DFT results

[hybrid DFT (HSE06)] theta-Al2O3, oxygen vacancy defect neighboring substitutional silicon on the aluminum site, charge 0, spin 1/2, on the Al site with 4 O at a mean 1.77 Å and the O site with 3 Al at a mean 1.79 Å, about C1 symmetry, nucleus: O with 3 Al at 1.76 to 1.86 Å, 3.36 Å from the atom with the most spin: principal component of A(¹⁷O) with the smallest absolute value = -30.7 MHz, ¹⁷O principal hyperfine coupling constant (middle by magnitude) = -31.2 MHz, ¹⁷O A-tensor eigenvalue of largest magnitude = -38.9 MHz, A_iso^core(¹⁷O) = 1.26 MHz
[hybrid DFT (HSE06)] monoclinic HfO2, substitutional nitrogen on the oxygen site neighboring substitutional indium on the hafnium site, charge -1, spin 1/2, on the O site with 3 Hf at a mean 2.08 Å, about C1 symmetry, nucleus: O with 4 Hf at 2.14 to 2.26 Å, 2.99 Å from the atom with the most spin (remark: this charge is never the stable one): principal component of A(¹⁷O) with the smallest absolute value = -2.57 MHz, ¹⁷O principal hyperfine coupling constant (middle by magnitude) = -2.60 MHz, ¹⁷O A-tensor eigenvalue of largest magnitude = -9.30 MHz, A_iso^core(¹⁷O) = 1.56 MHz
[hybrid DFT (HSE06)] HfZrO4 (Pc), oxygen vacancy defect neighboring substitutional scandium on the hafnium site, polar orthorhombic phase, Hf and Zr in alternate (001) planes, charge +2, spin 1/2, on the O site with 2 Hf and 1 Zr at a mean 2.11 Å, about C1 symmetry, nucleus: O with 2 Zr at 2.02 to 2.30 Å and 1 Hf at 2.11 Å, 2.54 Å from the atom with the most spin: principal component of A(¹⁷O) with the smallest absolute value = 1.68 MHz, ¹⁷O principal hyperfine coupling constant (middle by magnitude) = 2.12 MHz, ¹⁷O A-tensor eigenvalue of largest magnitude = -53.4 MHz, A_iso^core(¹⁷O) = 15.7 MHz